DFT (r2SCAN) predicts that KLiInF5 (C2/c) has an n-type DOS effective mass of 0.69 m_e, an effective DOS N_c (T = 300 K) of 1.5e+19 per cm³, an energy separation to the next conduction band of 2.21 eV, a hole effective mass of 11 m_e, a density-of-states mass m_d* for holes of 23 m_e and a 300 K effective density of valence-band states N_V of 2.8e+21 per cm³.
r2SCAN+rVV10 gives Ca6Sb3As (P21/c) an n-type DOS effective mass of 0.92 m_e, an effective DOS N_c (T = 300 K) of 2.2e+19 per cm³, an energy separation to the next conduction band of 0.16 eV, a hole effective mass of 0.98 m_e, a density-of-states mass m_d* for holes of 1.1 m_e and a 300 K effective density of valence-band states N_V of 2.7e+19 per cm³.
r2SCAN+U+rVV10 predicts that FeTeBr7 (P1) has an n-type DOS effective mass of 11 m_e, an effective DOS N_c (T = 300 K) of 9e+20 per cm³, a gap to the next-higher conduction band in the same spin channel of 0.01 eV, an energy separation to the opposite-spin conduction band minimum of 0.01 eV, a hole effective mass of 4.0 m_e and a density-of-states mass m_d* for holes of 4.5 m_e.
r2SCAN+rVV10 gives C5H5N9 (P-1) an n-type DOS effective mass of 5.0 m_e, an effective DOS N_c (T = 300 K) of 2.8e+20 per cm³, an energy separation to the next conduction band of 0.02 eV, a hole effective mass of 9.4 m_e, a density-of-states mass m_d* for holes of 11 m_e and a 300 K effective density of valence-band states N_V of 9.6e+20 per cm³.
r2SCAN+rVV10 gives Cs2CuCl7 (I4/mmm) an n-type DOS effective mass of 2.2 m_e, an effective DOS N_c (T = 300 K) of 8.4e+19 per cm³, an energy separation to the next conduction band of 1.73 eV, a hole effective mass of 2.3 m_e, a density-of-states mass m_d* for holes of 11 m_e and a 300 K effective density of valence-band states N_V of 9.4e+20 per cm³.
DFT (r2SCAN) gives SrZnO2 (R-3m) an n-type DOS effective mass of 0.57 m_e, an effective DOS N_c (T = 300 K) of 1.1e+19 per cm³, an energy separation to the next conduction band of 4.96 eV, a hole effective mass of 1.8 m_e, a density-of-states mass m_d* for holes of 3.6 m_e and a 300 K effective density of valence-band states N_V of 1.7e+20 per cm³.
r2SCAN+rVV10 predicts that Ba8SrSb6 (R-3) has an n-type DOS effective mass of 0.62 m_e, an effective DOS N_c (T = 300 K) of 1.2e+19 per cm³, an energy separation to the next conduction band of 0.23 eV, a hole effective mass of 0.38 m_e, a density-of-states mass m_d* for holes of 0.47 m_e and a 300 K effective density of valence-band states N_V of 8.1e+18 per cm³.
DFT (r2SCAN) predicts that NaCaGeO3(OH) (P21) has an n-type DOS effective mass of 0.44 m_e, an effective DOS N_c (T = 300 K) of 7.4e+18 per cm³, an energy separation to the next conduction band of 2.62 eV, a hole effective mass of 7.7 m_e, a density-of-states mass m_d* for holes of 11 m_e and a 300 K effective density of valence-band states N_V of 9.2e+20 per cm³.
r2SCAN+rVV10 gives Tl3ErI6 (C2) an n-type DOS effective mass of 0.58 m_e, an effective DOS N_c (T = 300 K) of 1.1e+19 per cm³, an energy separation to the next conduction band of 0.53 eV, a hole effective mass of 0.66 m_e, a density-of-states mass m_d* for holes of 0.68 m_e and a 300 K effective density of valence-band states N_V of 1.4e+19 per cm³.
DFT (r2SCAN) gives Y6C3SeS2 (C2/m) an n-type DOS effective mass of 0.58 m_e, an effective DOS N_c (T = 300 K) of 1.1e+19 per cm³, an energy separation to the next conduction band of 0.84 eV, a hole effective mass of 0.46 m_e, a density-of-states mass m_d* for holes of 0.65 m_e and a 300 K effective density of valence-band states N_V of 1.3e+19 per cm³.
DFT (r2SCAN) gives AlNbO4 (P2/c) an n-type DOS effective mass of 2.8 m_e, an effective DOS N_c (T = 300 K) of 1.2e+20 per cm³, an energy separation to the next conduction band of 0.00 eV, a hole effective mass of 2.2 m_e, a density-of-states mass m_d* for holes of 5.9 m_e and a 300 K effective density of valence-band states N_V of 3.6e+20 per cm³.
r2SCAN+rVV10 predicts that HgCdBr3 (C2/m) has an n-type DOS effective mass of 3.4 m_e, an effective DOS N_c (T = 300 K) of 1.6e+20 per cm³, an energy separation to the next conduction band of 0.78 eV, a hole effective mass of 1.6 m_e, a density-of-states mass m_d* for holes of 2.6 m_e and a 300 K effective density of valence-band states N_V of 1.1e+20 per cm³.
DFT (r2SCAN) predicts that Ag2Bi2S3Cl2 (P-1) has an n-type DOS effective mass of 1.7 m_e, an effective DOS N_c (T = 300 K) of 5.7e+19 per cm³, an energy separation to the next conduction band of 0.00 eV, a hole effective mass of 2.2 m_e, a density-of-states mass m_d* for holes of 4.9 m_e and a 300 K effective density of valence-band states N_V of 2.7e+20 per cm³.
DFT (r2SCAN) gives RbLi6SbO6 (R-3m) an n-type DOS effective mass of 0.51 m_e, an effective DOS N_c (T = 300 K) of 9e+18 per cm³, an energy separation to the next conduction band of 3.33 eV, a hole effective mass of 1.8 m_e, a density-of-states mass m_d* for holes of 2.0 m_e and a 300 K effective density of valence-band states N_V of 7e+19 per cm³.
r2SCAN+U+rVV10 gives CrF5 (C2/c) an n-type DOS effective mass of 3.2 m_e, an effective DOS N_c (T = 300 K) of 1.5e+20 per cm³, a gap to the next-higher conduction band in the same spin channel of 0.08 eV, an energy separation to the opposite-spin conduction band minimum of 0.87 eV, a hole effective mass of 11 m_e and a density-of-states mass m_d* for holes of 6.8 m_e.
r2SCAN+rVV10 gives C14H14N6O (Cc) an n-type DOS effective mass of 7.0 m_e, an effective DOS N_c (T = 300 K) of 4.7e+20 per cm³, an energy separation to the next conduction band of 0.00 eV, a hole effective mass of 8.9 m_e, a density-of-states mass m_d* for holes of 6.4 m_e and a 300 K effective density of valence-band states N_V of 4.1e+20 per cm³.
DFT (r2SCAN) gives Fr2RaNb2O7 (C2/m) an n-type DOS effective mass of 2.1 m_e, an effective DOS N_c (T = 300 K) of 7.6e+19 per cm³, an energy separation to the next conduction band of 0.05 eV, a hole effective mass of 3.5 m_e, a density-of-states mass m_d* for holes of 6.2 m_e and a 300 K effective density of valence-band states N_V of 3.9e+20 per cm³.
r2SCAN+rVV10 predicts that Rb4Au2ICl (P2/m) has an n-type DOS effective mass of 0.90 m_e, an effective DOS N_c (T = 300 K) of 2.1e+19 per cm³, an energy separation to the next conduction band of 0.05 eV, a hole effective mass of 4.5 m_e, a density-of-states mass m_d* for holes of 4.6 m_e and a 300 K effective density of valence-band states N_V of 2.4e+20 per cm³.
r2SCAN+rVV10 gives RbKAs2P (Fmmm) an n-type DOS effective mass of 0.70 m_e, an effective DOS N_c (T = 300 K) of 1.5e+19 per cm³, an energy separation to the next conduction band of 0.33 eV, a hole effective mass of 0.74 m_e, a density-of-states mass m_d* for holes of 0.88 m_e and a 300 K effective density of valence-band states N_V of 2.1e+19 per cm³.
r2SCAN+rVV10 predicts that CeSCl (P21/c) has an n-type DOS effective mass of 13 m_e, an effective DOS N_c (T = 300 K) of 1.1e+21 per cm³, a gap to the next-higher conduction band in the same spin channel of 0.00 eV, an energy separation to the opposite-spin conduction band minimum of 0.63 eV, a density-of-states mass m_d* for holes of 25 m_e and a 300 K effective density of valence-band states N_V of 3.1e+21 per cm³.
DFT (r2SCAN) predicts that Lu3O2F5 (Pnma) has an n-type DOS effective mass of 0.51 m_e, an effective DOS N_c (T = 300 K) of 9.2e+18 per cm³, an energy separation to the next conduction band of 0.36 eV, a hole effective mass of 2.8 m_e, a density-of-states mass m_d* for holes of 7.8 m_e and a 300 K effective density of valence-band states N_V of 5.5e+20 per cm³.
DFT (r2SCAN) predicts that KVO2F2 (P21/m) has an n-type DOS effective mass of 9.5 m_e, an effective DOS N_c (T = 300 K) of 7.4e+20 per cm³, an energy separation to the next conduction band of 0.02 eV, a hole effective mass of 1.9 m_e, a density-of-states mass m_d* for holes of 10 m_e and a 300 K effective density of valence-band states N_V of 8.1e+20 per cm³.
r2SCAN+rVV10 gives C6H15NO8 (P21) an n-type DOS effective mass of 8.9 m_e, an effective DOS N_c (T = 300 K) of 6.6e+20 per cm³, an energy separation to the next conduction band of 0.03 eV, a hole effective mass of 12 m_e, a density-of-states mass m_d* for holes of 17 m_e and a 300 K effective density of valence-band states N_V of 1.7e+21 per cm³.
r2SCAN+U predicts that MnSiO3 (P21/c) has an n-type DOS effective mass of 0.45 m_e, an effective DOS N_c (T = 300 K) of 7.7e+18 per cm³, a gap to the next-higher conduction band in the same spin channel of 1.17 eV, a hole effective mass of 23 m_e, a density-of-states mass m_d* for holes of 14 m_e and a 300 K effective density of valence-band states N_V of 1.3e+21 per cm³.